DFT results

Task: estimate the HSE06 + SOC result for In0.5Ga0.5As0.9375Sb0.0625/Al0.1875Ga0.8125As0.75Sb0.25 on InP(001).
Answer: electron barrier from the first layer into the second 0.423 eV, hole barrier from the first layer into the second -0.114 eV, theoretical first layer's gap 0.562 eV and theoretical second layer's gap 0.872 eV

Q: What does HSE06 + SOC give for the interface of In$_{0.5}$Ga$_{0.5}$As$_{0.0625}$Sb$_{0.9375}$ with In$_{0.0625}$Al$_{0.9375}$As$_{0.375}$Sb$_{0.625}$, strained to In$_{0.125}$Al$_{0.875}$Sb (001)?
A: The electron barrier from the first layer into the second is 0.468 eV, the hole barrier from the first layer into the second is 0.493 eV, the theoretical first layer's gap is 0.239 eV and the theoretical second layer's gap is 1.20 eV.

Task: estimate the HSE06 + SOC result for the interface of In$_{0.375}$Ga$_{0.625}$As with In$_{0.3125}$Al$_{0.6875}$P, strained to In$_{0.25}$Ga$_{0.75}$As (001).
Answer: electron barrier from the first layer into the second 0.400 eV, hole barrier from the first layer into the second 0.708 eV, theoretical first layer's gap 0.770 eV and theoretical second layer's gap 1.88 eV

Task: estimate the HSE06 + SOC result for the interface of In$_{0.625}$Ga$_{0.375}$As$_{0.5625}$P$_{0.4375}$ with In$_{0.3125}$Al$_{0.6875}$As$_{0.9375}$P$_{0.0625}$, strained to InP (001).
Answer: electron barrier from the first layer into the second 0.669 eV, hole barrier from the first layer into the second 0.148 eV, theoretical first layer's gap 0.915 eV and theoretical second layer's gap 1.73 eV

Q: What does HSE06 + SOC give for the interface of In$_{0.5625}$Ga$_{0.4375}$As with In$_{0.5}$Al$_{0.5}$As$_{0.75}$P$_{0.25}$, strained to InP (001)?
A: The electron barrier from the first layer into the second is 0.646 eV, the hole barrier from the first layer into the second is 0.341 eV, the theoretical first layer's gap is 0.601 eV and the theoretical second layer's gap is 1.59 eV.

Task: estimate the HSE06 + SOC result for the interface of In$_{0.5625}$Ga$_{0.4375}$As with Al$_{0.125}$Ga$_{0.875}$As$_{0.625}$Sb$_{0.375}$, strained to InP (001).
Answer: electron barrier from the first layer into the second 0.488 eV, hole barrier from the first layer into the second -0.280 eV, theoretical first layer's gap 0.601 eV and theoretical second layer's gap 0.809 eV

Q: What does HSE06 + SOC give for the interface of In$_{0.5}$Ga$_{0.5}$As$_{0.9375}$Sb$_{0.0625}$ with GaAs$_{0.375}$Sb$_{0.625}$, strained to InP (001)?
A: The electron barrier from the first layer into the second is 0.496 eV, the hole barrier from the first layer into the second is -0.411 eV, the theoretical first layer's gap is 0.562 eV and the theoretical second layer's gap is 0.648 eV.

Q: What does HSE06 + SOC give for the interface of In$_{0.375}$Ga$_{0.625}$As with GaAs$_{0.375}$P$_{0.625}$, strained to In$_{0.125}$Ga$_{0.875}$As (001)?
A: The electron barrier from the first layer into the second is 0.517 eV, the hole barrier from the first layer into the second is 0.211 eV, the theoretical first layer's gap is 0.792 eV and the theoretical second layer's gap is 1.52 eV.

Q: What does HSE06 + SOC give for the interface of GaSb with Al$_{0.125}$Ga$_{0.875}$As$_{0.5625}$Sb$_{0.4375}$, strained to In$_{0.5625}$Ga$_{0.4375}$As (001)?
A: The electron barrier from the first layer into the second is -0.353 eV, the hole barrier from the first layer into the second is 0.524 eV, the theoretical first layer's gap is 0.655 eV and the theoretical second layer's gap is 0.826 eV.

Q: What does HSE06 + SOC give for the interface of GaSb with In$_{0.25}$Al$_{0.75}$As, strained to In$_{0.7}$Al$_{0.3}$As (001)?
A: The electron barrier from the first layer into the second is -0.0939 eV, the hole barrier from the first layer into the second is 1.03 eV, the theoretical first layer's gap is 0.701 eV and the theoretical second layer's gap is 1.64 eV.

Q: What does HSE06 + SOC give for the interface of In$_{0.9375}$Al$_{0.0625}$As$_{0.375}$P$_{0.625}$ with GaP$_{0.125}$Sb$_{0.875}$, strained to InP (001)?
A: The electron barrier from the first layer into the second is 0.597 eV, the hole barrier from the first layer into the second is -0.909 eV, the theoretical first layer's gap is 1.09 eV and the theoretical second layer's gap is 0.773 eV.

Task: estimate the HSE06 + SOC result for the interface of Hg$_{0.4375}$Zn$_{0.5625}$Te with Hg$_{0.375}$Cd$_{0.625}$Se$_{0.625}$Te$_{0.375}$, strained to CdTe (001).
Answer: electron barrier from the first layer into the second -0.512 eV, hole barrier from the first layer into the second 0.300 eV, theoretical first layer's gap 0.604 eV and theoretical second layer's gap 0.393 eV

Task: estimate the HSE06 + SOC result for In0.625Ga0.375As0.8125P0.1875/In0.375Al0.625As on InP(001).
Answer: electron barrier from the first layer into the second 0.669 eV, hole barrier from the first layer into the second 0.217 eV, theoretical first layer's gap 0.725 eV and theoretical second layer's gap 1.61 eV

Q: What does HSE06 + SOC give for the interface of Hg$_{0.5}$Zn$_{0.5}$Se with In$_{0.4375}$Ga$_{0.5625}$As, strained to InP (110) (remark: this method failed a lab check: barrier for electrons)?
A: The electron barrier from the first layer into the second is 0.250 eV.

Q: What does HSE06 + SOC give for In0.6875Ga0.3125As/In0.5625Al0.3125Ga0.125As on In0.625Al0.375As(001)?
A: The electron barrier from the first layer into the second is 0.384 eV, the hole barrier from the first layer into the second is 0.167 eV, the theoretical first layer's gap is 0.464 eV and the theoretical second layer's gap is 1.02 eV.

Q: What does HSE06 + SOC give for the interface of Al$_{0.6875}$Ga$_{0.3125}$N with AlN, strained to Al$_{0.54}$Ga$_{0.46}$N (10$\bar{1}$0)?
A: The electron barrier from the first layer into the second is 0.467 eV, the theoretical first layer's gap is 4.67 eV and the theoretical second layer's gap is 5.49 eV.

Q: What does HSE06 + SOC give for the interface of In$_{0.75}$Al$_{0.25}$As with In$_{0.6875}$Al$_{0.3125}$As$_{0.875}$Sb$_{0.125}$, strained to In$_{0.875}$Al$_{0.125}$As (001)?
A: The electron barrier from the first layer into the second is 0.0542 eV, the hole barrier from the first layer into the second is -0.110 eV, the theoretical first layer's gap is 0.766 eV and the theoretical second layer's gap is 0.710 eV.

Q: What does HSE06 + SOC give for the interface of In$_{0.375}$Al$_{0.5}$Ga$_{0.125}$N with AlN, strained to GaN (0001)?
A: The electron barrier from the first layer into the second is 1.90 eV, the theoretical first layer's gap is 2.47 eV and the theoretical second layer's gap is 5.08 eV.

Q: What does HSE06 + SOC give for the interface of Al$_{0.1875}$Ga$_{0.8125}$N with Al$_{0.8125}$Ga$_{0.1875}$N, strained to Al$_{0.8125}$Ga$_{0.1875}$N (0001)?
A: The electron barrier from the first layer into the second is 0.837 eV, the theoretical first layer's gap is 3.68 eV and the theoretical second layer's gap is 5.09 eV.

Task: estimate the HSE06 + SOC result for the interface of In$_{0.5}$Ga$_{0.5}$As with In$_{0.25}$Ga$_{0.75}$As, strained to In$_{0.25}$Al$_{0.75}$As (001).
Answer: electron barrier from the first layer into the second 0.0726 eV, hole barrier from the first layer into the second 0.0610 eV, theoretical first layer's gap 0.727 eV and theoretical second layer's gap 0.860 eV

Q: What does HSE06 + SOC give for the interface of GaAs$_{0.5625}$Sb$_{0.4375}$ with AlAs, strained to AlAs$_{0.75}$Sb$_{0.25}$ (001)?
A: The electron barrier from the first layer into the second is 0.0565 eV, the hole barrier from the first layer into the second is 0.940 eV, the theoretical first layer's gap is 0.796 eV and the theoretical second layer's gap is 1.79 eV.

Q: What does a dielectric-dependent hybrid + SOC give for NaSbO3/BiGaO3 on LaGaO3(001) (remark: this method failed a lab check: barrier for electrons)?
A: The electron barrier from the first layer into the second is 1.53 eV.

Task: estimate the HSE06 + SOC result for the interface of GaSb with AlAs$_{0.9375}$Sb$_{0.0625}$, strained to In$_{0.55}$Ga$_{0.45}$As (110).
Answer: electron barrier from the first layer into the second 0.0566 eV, hole barrier from the first layer into the second 1.24 eV, theoretical first layer's gap 0.397 eV and theoretical second layer's gap 1.70 eV

Task: estimate the HSE06 + SOC result for the interface of InAs with AlSb, strained to In$_{0.75}$Ga$_{0.25}$As (110).
Answer: electron barrier from the first layer into the second 0.934 eV, hole barrier from the first layer into the second -0.330 eV, theoretical first layer's gap 0.362 eV and theoretical second layer's gap 0.966 eV
Experimentally, the interface of AlSb with InAs has a conduction band offset of 1.35 eV (AlSb's edge is the higher, 300 K) and a valence band offset of 0.18 eV (AlSb's edge is the higher, (001) face).